DFT results

Formula  Space group  Case  Theory  Remark  Result
amorphous In-Ga-Zn oxide (In:Ga:Zn = 2:2:1)  -  In atom (bonded to 5 O; 3.06 Å from the defect) at interstitial H (charge -1; as a hydroxyl; nearest metals Zn at 2.4 Å, In at 2.7 Å, In at 2.8 Å, Ga at 2.9 Å and In at 3.1 Å)  DFT-r2SCAN  such values missed their lab check, which had only other elements; a learned potential made the glass; metals trap two of the electrons, and in HSE06 such forms are almost never as stable as charge +1; the sign means little, as η is near 1  ¹¹⁵In quadrupole coupling C_Q (eQV_zz/h) 247 MHz; quadrupole asymmetry parameter η 0.94
ferroelectric t-KNbO$_{3}$(001) (P4mm) between (001)-oriented aluminum plates with no voltage across them  -  17 cation planes thick, ending in NbO2, fcc Al strained to fit the film, abrupt single-domain model  r²SCAN+rVV10  not checked against measurements; sensitive to the k-mesh; carriers spilled into the film in r2SCAN+rVV10, so barriers and fields reflect a pinned band edge, not the interface  out-of-plane E-field in the film (negative if depolarizing) 0.1 MV/cm
otherwise H-covered Ge(110)  -  gain peak (mostly the Ge-H stretch of GeH bonded to two Ge) in the infrared difference spectrum (after less before, reacting groups only, field normal to the surface, 20 cm-1 line width) of the step GeH3* → GeH* + H2(g) (at two bonded surface atoms (Ge-GeH3 and Ge-H)), 1.4 nm² cell  r²SCAN+rVV10  not checked against measurements; this method's intensities are noisy on Si and Ge, and weak ones by twofold or more; the product may have lower forms  IR intensity gain per cell, expressed as a single line of equal peak height 7.7 km/mol
amorphous Al2O3 with 7.2 OH per nm²  -  Si atom (in C3H9Si; bonded to 3 C, and to O of the surface) of the adsorbed product of the step O-H* + SiMe3(NMe2) → O-SiMe3* + HNMe2, coverage 0.90 per nm²  PBEsol ΔSCF on r²SCAN+rVV10 geometries  its lab check passed, but had no case like this; one small patch, and a learned potential made the glass; the surface is metastable, as it has a lower form; the product may have lower forms  Si 2p3/2 core-level binding energy (CLBE, from the surface's pre-adsorption vacuum level, aligned to one measured peak) 105.15 eV
amorphous phase of In-Ga-Zn-O with 1:1:4 cation stoichiometry  -  In atom (bonded to 5 O; 3.60 Å from the defect) at an O vacancy holding one H (charge +1; as H on metal; the missing O was bonded to 1 Ga and 3 Zn; nearest metals Ga at 1.7 Å, Zn at 1.9 Å, Zn at 2.5 Å, Zn at 2.6 Å and Zn at 3.2 Å)  DFT-r2SCAN  not checked against measurements; a learned potential made the glass; includes a lasting rearrangement of the glass; without the cell's charged background, about 0.2 eV higher per unit of positive charge; with the core hole its sign may differ  initial-state In 1s binding energy relative to the average for indium in the defect-free film 0.19 eV; initial-state In 1s core-level binding energy shift relative to the same atom in the defect-free structure 0.20 eV
zinc-blende AsB  -  Be replacing B, chemical potentials referenced to the elemental phases  DFT-HSE06  not checked against measurements  energy of defect formation with the Fermi level at the gap centre -0.09 eV; favored charge state for the Fermi level at the gap center -1 e; E$_{form}$ at the VBM (q = 0) 0.59 eV; E$_{form}$ at the VBM (q = -1) 0.82 eV
SiMe3Cl adsorbed on GaN(0001), with OH on three in four of the top Ga atoms and H2O on the rest  -  coverage 0.95 per nm², reacted: split into SiC3H10O (with OH from the surface, unbound) and Cl (on Ga), 1 Si-Cl bond opened  RPBE-D3//r²SCAN+rVV10  not checked against measurements; the slab has an unscreened polarization field; the surface is metastable, as it has a lower form; other products may be lower  reactive adsorption energy from the gas (negative if exothermic) -1.09 eV
Pt  Fm$\bar{3}$m, cubic  unsupported nanowire of diameter 0.98 nm with its axis along [110], made, 14-atom repeat unit  DFT-PBEsol  -  N$_{broken}$/N$_{bulk}$ for bonds no longer than 3.32 Å in the ideal cut 25 %; proportion of under-coordinated atoms in the unrelaxed, as-cut geometry 71 %
PI + O⁻ channel of DEA to gaseous POI  -  -  CCSD(T)//ωB97X-D3(BJ)  not checked against measurements  thermodynamic threshold (T = 0 K) 4.84 eV
clean Si-Co-Si trilayer-terminated CoSi$_{2}$(111)  -  I atom (bonded to H, and to Co of the surface) of intact adsorbed HI, adsorption density 0.91 nm⁻²  r²SCAN+rVV10  at best metastable, as a reacted form is lower  internuclear distance of the iodine-hydrogen bond 1.66 Å; I–Co bond length to the surface 2.60 Å; height h above the top non-H atom of the adsorbate-free slab 2.2 Å
acetylacetone (enol) adsorbed on fluorinated bixbyite In2O3(111), with 3.4 bridging F per nm²  -  coverage 0.56 per nm², intact  r²SCAN+rVV10  at best metastable, as a reacted form is lower in r2SCAN+rVV10; a bond of the surface opens  deformation energy of the substrate 0.77 eV; E(adsorbate in adsorbed geometry) − E(relaxed free adsorbate) 1.04 eV; interaction energy of the deformed adsorbate and surface -3.57 eV; change in nonlocal dispersion energy on adsorption -0.47 eV
[Pd(OH)$_{2}$(H$_{2}$O)$_{2}$] = [Pd(OH)$_{3}$(H$_{2}$O)]⁻ + H⁺ in aqueous solution  -  -  ωB97M-V/SMD//B3LYP-D4 with 12 explicit outer waters plus a DLPNO-CCSD(T) correction found without them  the same calculation in ωB97M-V/SMD missed its lab check; the method's mean absolute error on like measurements is 1.9 log units  acid dissociation constant (pKa) at 25 °C 9.2
polar o-ZrO$_{2}$ with 3.12% of the cations replaced by Pb and 1.56% of the O sites left vacant as compensation  -  zero stress, one Zr$_{31}$PbO$_{63}$ special quasirandom structure (SQS)  r²SCAN+rVV10  not checked against measurements  mean high-frequency relative permittivity 5.12
GaInO$_{4}$Zn  P2/m, monoclinic  Tc replacing Ga, Ga and Zn ordered in rows, charge +2, spin 1, about Cs symmetry, nucleus: Tc with 5 O at 1.78 to 2.10 Å, part of the defect and with the most spin  PBEsol on HSE06 geometries  not checked against measurements  quadrupole coupling eQVzz/h of ⁹⁹Tc 56.0 MHz
bare (0001) face of beta-Si$_{3}$N$_{4}$  -  surface Si atom (bonded to 3 N, and to F of the adsorbate; 0.2 Å below the adsorbate-free surface's top heavy atom; one of 3 alike) beside reacted WF6 (split into F4W (on N and Si) and 2 × F (on Si)), adsorption density 0.67 nm⁻²  r²SCAN+rVV10  the surface is metastable, as it has a lower form; other products may be lower  minimum Si–N bond length 1.69 Å; max. Si-N bond distance 1.73 Å; bond length between surface Si and adsorbate F 1.59 Å
Cl-doped amorphous In-Ga-O (one Cl_O, In:Ga = 1:5)  -  O site, originally CN = 3 with r(O–Ga) = 1.85, 1.86 Å and r(O–In) = 2.18 Å, E$_{C}$ − E$_{F}$ = 0, w.r.t. ½Cl$_{2}$ and ½O$_{2}$  DFT-HSE06  a learned potential made the glass; not checked against measurements; one site in one model  charged-state formation energy (q = +1) 2.39 eV
the gas-phase dissociative electron attachment e⁻ + GaF2I → GaFI + F⁻  -  -  CCSD(T)//ωB97X-D3(BJ)  not checked against measurements  thermodynamic threshold (T = 0 K) 1.85 eV
polar orthorhombic (Pca21) Hf0.5Zr0.5O2 with Si on 6.25% of the cation sites  -  clamped to the polar phase's (001) plane at 0% biaxial strain, in its own lowest orientation, one quasi-random Hf15Zr15Si2O64 cell  HSE06 on r²SCAN+rVV10 geometries  not checked against measurements  computed band-gap energy (counting any defect levels) 5.6 eV
amorphous phase of In-Ga-Zn-O with 1:4:1 cation stoichiometry  -  O atom (bonded to 3 Ga; to 2 In and 1 Ga without the defect; 2.61 Å from the defect) at interstitial H (charge -1; as a hydroxyl; nearest metals Ga at 2.4 Å, Ga at 2.5 Å, In at 2.6 Å, Ga at 2.7 Å and In at 2.9 Å)  DFT-r2SCAN  not checked against measurements; a learned potential made the glass; metals trap two of the electrons, and in HSE06 such forms are almost never as stable as charge +1; includes a lasting rearrangement of the glass; without the cell's charged background, about 0.2 eV higher per unit of positive charge; with the core hole its sign may differ  initial-state O 1s binding energy relative to the average for oxygen in the defect-free film -0.34 eV; initial-state O 1s core-level binding energy shift relative to the same atom in the defect-free structure -0.43 eV
SiF* + H* -> HF* + Si* step on the Mo(321) slab  -  -  rev-vdW-DF2  not checked against measurements  reaction energy for separately adsorbed reactants and products 1.41 eV
ligand exchange [Zn(H$_{2}$O)$_{6}$]²⁺ + C$_{4}$H$_{5}$NO$_{4}$²⁻ ⇄ [Zn(C$_{4}$H$_{5}$NO$_{4}$)(H$_{2}$O)$_{3}$]⁰ + 3 H$_{2}$O in aqueous medium  -  ligand, in any protonation state: iminodiacetate  ωB97M-V/C-PCM//B3LYP-D4 with no outer waters  the same calculation in ωB97M-V/SMD missed its lab check  log10 of the association constant at 25 °C 26.9
amorphous phase of In-Ga-Zn-O with 1:2:1 cation stoichiometry  -  Ga atom (bonded to 4 O; 3.08 Å from the defect) at an O vacancy holding one H (charge -1; as H on metal; the missing O was bonded to 1 In, 2 Ga and 1 Zn; nearest metals Ga at 1.6 Å, In at 1.8 Å, Ga at 2.1 Å, Zn at 2.6 Å and Zn at 3.6 Å)  DFT-r2SCAN  such values missed their lab check; a learned potential made the glass; metals trap two of the electrons, and in HSE06 such forms are almost never as stable as charge +1  ⁷¹Ga NMR quadrupolar coupling parameter C_Q 17.9 MHz; quadrupole asymmetry parameter η 0.74
the reaction Al(N(CH3)2)2Cl* → Al(N(CH3)2)Cl* + N(CH3)2* on Al-terminated γ-TiAl(110)  -  -  harmonic transition-state theory on optB88-vdW//rev-vdW-DF2  the same calculation in rev-vdW-DF2 missed its lab check on barriers  decadic logarithm of the forward rate coefficient in s⁻¹ at 200 °C 4.7; decadic logarithm of the forward rate coefficient in s⁻¹ at 300 °C 6.2; decadic logarithm of the forward rate coefficient in s⁻¹ at 400 °C 7.3; base-10 logarithm of the per-site reverse rate constant in s⁻¹ at 300 °C and unit coverages 6.6; log10 of the reaction probability per incident gas molecule at 300 °C 0.0
a free-standing (011) film of 8 cation layers cut from antipolar orthorhombic (Pbca) Hf0.5Zr0.5O2  -  indexed on a 10.0 × 5.2 × 5.1 Å cell, Hf and Zr in alternate planes, bare  r²SCAN+rVV10  not checked against measurements  average bond length d$_{avg}$ of O coordinated to 2 metal atoms at the surface with higher E$_{vac}$ 2.01 Å; mean Bader charge on O atoms coordinated to 2 cations on the higher-vacuum-level face -1.26 e; average bond length d$_{avg}$ of O coordinated to 3 metal atoms at the surface with higher E$_{vac}$ 2.14 Å; mean Bader charge on O atoms coordinated to 3 cations on the higher-vacuum-level face -1.32 e
BHF* → BH* + F* on Ir(111)  -  -  harmonic transition-state theory on r²SCAN+rVV10//rev-vdW-DF2  the same calculation in rev-vdW-DF2 missed its lab check on barriers; only an estimate, as no saddle converged  decadic logarithm of the forward rate coefficient in s⁻¹ at 200 °C 4.0; decadic logarithm of the forward rate coefficient in s⁻¹ at 300 °C 5.4; decadic logarithm of the forward rate coefficient in s⁻¹ at 400 °C 6.4; base-10 logarithm of the per-site reverse rate constant in s⁻¹ at 300 °C and unit coverages 9.4
gas-phase ligand exchange between ScBr$_{3}$ and Al(CH$_{3}$)$_{2}$Cl to form ScBr$_{2}$Cl and Al(CH$_{3}$)$_{2}$Br  -  -  collision-limit rate theory on ωB97M-V//ωB97X-D3(BJ)  not checked against measurements; no saddle was found, and the real rate may be far lower; the pair may be trapped as a complex  base-10 logarithm of an upper bound on the probability of reaction per collision (100 °C, high-pressure limit) -0.2; base-10 logarithm of an upper bound on the probability of reaction per collision (200 °C, high-pressure limit) -0.1; base-10 logarithm of an upper bound on the probability of reaction per collision (300 °C, high-pressure limit) -0.1; base-10 logarithm of an upper bound on the probability of reaction per collision (400 °C, high-pressure limit) -0.1
gas-phase dissociative electron attachment e⁻ + Zr(NH2)3(NMe2) → Zr(NH2)2(NMe2)⁻ + NH2  -  -  PBE0-D3(BJ)//ωB97X-D3(BJ)  not checked against measurements  thermodynamic threshold (T = 0 K) 4.04 eV
the first intermediate in the aqueous cleavage of the Si-Si bond of SiH2(OH)-SiH3 (a cluster model of silicon) by HF  -  3 further explicit waters, etchant at 1 mol/L, associative path; at this point: adduct  B3LYP-D4/C-PCM  -  Si–Si distance to the leaving group 2.361 Å; length of the new Si-F bond 1.888 Å; bond angle between the newly attached and departing groups 85 degrees
rutile-structured TiO$_{2}$ with Ti-site Sn substitution (5 in 8 f.u.)  -  one quasi-random cell, stress-free, space group Imm2, the ideal rutile cell's axes a ≤ b, single domain at 0 K and fixed strain  DFT-PBEsol  the same calculation in r2SCAN+rVV10 missed its lab check; undoped rutile TiO2 comes out much too soft  smallest principal component of the static permittivity tensor 25.3; intermediate principal value of the static permittivity tensor 27.2; largest principal static dielectric constant 29.4
gas-phase reaction Mo(OiPr)6 → Mo(OiPr)5 + OiPr  -  -  a collision-limit estimate on ωB97M-V//PBE0-D3(BJ)  not checked against measurements  log10 k$_{∞}$ (s⁻¹), upper bound, 200 °C -1.3; log10 k$_{∞}$ (s⁻¹), upper bound, 300 °C 2.7; log10 k$_{∞}$ (s⁻¹), upper bound, 400 °C 5.4
Ce-doped antipolar orthorhombic Pbca Hf$_{0.25}$Zr$_{0.75}$O$_{2}$ with 6.25% of the cation sites occupied by Ce  -  zero stress, one Zr$_{23}$Hf$_{7}$Ce$_{2}$O$_{64}$ special quasirandom structure (SQS)  r²SCAN+rVV10  -  pseudocubic short-axis length 5.052 Å; intermediate pseudo-cubic cell parameter 5.102 Å; longest cell edge in the pseudocubic setting 5.268 Å
carbon-depositing step CNH$_{2}$* → NH$_{2}$* + C* on the (111) face of nickel  -  -  RPBE//rev-vdW-DF2  not checked against measurements  reaction energy for separately adsorbed reactants and products 0.86 eV